Calculated properties

Ba3Cr2PuO9 (P-3m1) by r2SCAN+U -> largest spin moment within a sphere 2.33 μB